Task: estimate the PBEsol result for the (100) NiFeB2 surface [No. 31] (6.1 Å film) (remark: doubtful).
Answer: surface energy σ 3.38 J m-2

Task: estimate the PBE result for the (100) α-cristobalite-like carbon dioxide surface [No. 92] (8.2 Å film).
Answer: surface energy σ -0.68 J m-2

Task: estimate the LDA result for the (110) AlNiRuTi surface [No. 99] (8.7 Å film) (remark: doubtful: it includes the strain energy of another functional's geometry).
Answer: surface energy σ 2.37 J m-2

Q: What does MACE-MPA-0 (machine-learned potential) give for the (100) surface of MgSiO3 [C2/m] (20.7 Å film)?
A: The surface energy σ is 0.86 J m-2.

Task: estimate the LDA result for the (010) TiGeSi surface [No. 44] (5.2 Å film) (remark: doubtful: it includes the strain energy of another functional's geometry).
Answer: surface energy σ 1.88 J m-2

Task: estimate the PET-MAD-S 1.6 (machine-learned potential) result for the (100) surface of WMoN2 [Imm2] (7.1 Å film).
Answer: surface energy σ 2.07 J m-2

Task: estimate the WC result for the (001) B1 zirconium(III) nitride surface (11.4 Å film) (remark: doubtful: it includes the strain energy of another functional's geometry).
Answer: surface energy σ 1.65 J m-2

Task: estimate the SevenNet-0 (machine-learned potential) result for the (11-20) surface of SnCdTe2 [R-3m] (8.6 Å film).
Answer: surface energy σ 0.10 J m-2

Task: estimate the r2SCAN result for the (10-10) TaYC2 surface [No. 166] (4.7 Å film).
Answer: surface energy σ 3.45 J m-2

Q: What does PBEsol give for the (100) RhLaSi3 surface [No. 107] (12.7 Å film)?
A: The surface energy σ is 1.35 J m-2.

Task: estimate the RPBE result for the (010) Ni2GeSi surface [No. 26] (11.5 Å film) (remark: doubtful: it includes the strain energy of another functional's geometry).
Answer: surface energy σ 1.84 J m-2

Q: What does r2SCAN+D4 give for the (11-20) Al2GaAs3 surface [No. 156] (10.0 Å film) (remark: doubtful: it includes the strain energy of another functional's geometry)?
A: The surface energy σ is 0.93 J m-2.

Task: estimate the PBEsol result for the (11-20) Au2Ba surface [No. 191] (9.6 Å film).
Answer: surface energy σ 0.73 J m-2

Q: What does PBEsol give for the (11-20) surface of Zr2Pt2GeSi [R3m] (8.7 Å film) (remark: doubtful: it includes the strain energy of another functional's geometry)?
A: The surface energy σ is 2.24 J m-2.

Q: What does PBE give for the (100) NbVS4 surface [No. 65] (8.2 Å film) (remark: doubtful: it includes the strain energy of another functional's geometry)?
A: The surface energy σ is 0.30 J m-2.

Q: What does PET-OMat-S (machine-learned potential) give for the (100) KC surface [No. 71] (9.3 Å film)?
A: The surface energy σ is 0.28 J m-2.

Q: What does r2SCAN+rVV10 give for the (11-20) Ga2AsSb surface [No. 156] (8.3 Å film) (remark: doubtful: it includes the strain energy of another functional's geometry)?
A: The surface energy σ is 0.59 J m-2.

Q: What does PBE give for the (10-10) surface of 4H-Ag [P63/mmc] (7.6 Å film)?
A: The surface energy σ is 0.76 J m-2.
As measured, Ag (Fm-3m) has a mean surface energy of 1.14 J/m² (crystal-vapour).

Q: What does PBE give for the (11-20) Al4PAs2Sb surface [No. 160] (4.1 Å film)?
A: The surface energy σ is 0.50 J m-2.

Task: estimate the PBE+D3 result for the (0001) hexagonal lanthanum sesquioxide surface [No. 164] (12.1 Å film).
Answer: surface energy σ 1.03 J m-2

Task: estimate the SevenNet-l3i5 (machine-learned potential) result for the (010) chalcostibite-type copper antimony diselenide surface (10.1 Å film).
Answer: surface energy σ 0.18 J m-2

Task: estimate the PBEsol result for the (010) Pd2RhIr surface [No. 12] (4.1 Å film).
Answer: surface energy σ 2.51 J m-2

Q: What does r2SCAN+rVV10 give for the (100) MgKSb surface [No. 129] (19.4 Å film) (remark: doubtful: it includes the strain energy of another functional's geometry)?
A: The surface energy σ is 0.56 J m-2.

Task: estimate the LDA result for the (010) monoclinic dicopper tin trisulfide surface (5.7 Å film) (remark: doubtful: it includes the strain energy of another functional's geometry).
Answer: surface energy σ 0.70 J m-2

Task: estimate the PBE+D3(BJ) result for the (110) chalcopyrite CaGeN2 surface (3.8 Å film).
Answer: surface energy σ 1.63 J m-2

Q: What does PBE give for the (11-20) surface of TiS [P-6m2] (6.4 Å film) (remark: doubtful: it includes the strain energy of another functional's geometry)?
A: The surface energy σ is 1.65 J m-2.

Q: What does RPBE give for the (010) surface of Sc2AlN3 [C2/c] (4.6 Å film) (remark: doubtful: it includes the strain energy of another functional's geometry)?
A: The surface energy σ is 2.70 J m-2.

Task: estimate the MACE-MPA-0 (machine-learned potential) result for the (110) surface of NaTl [Pm-3m] (10.9 Å film).
Answer: surface energy σ 0.25 J m-2

Task: estimate the LDA (VWN) result for the (10-10) surface of Nb2CN [P-3m1] (10.4 Å film) (remark: doubtful: it includes the strain energy of another functional's geometry).
Answer: surface energy σ 2.82 J m-2

Q: What does PET-OMat-S (machine-learned potential) give for the (010) ZnSiPAs surface [No. 9] (11.6 Å film)?
A: The surface energy σ is 0.72 J m-2.

Q: What does LDA give for the (10-10) PtIr surface [No. 166] (4.7 Å film)?
A: The surface energy σ is 2.52 J m-2.

Task: estimate the PBEsol result for the (11-20) w-boron nitride surface [No. 186] (3.8 Å film).
Answer: surface energy σ 2.85 J m-2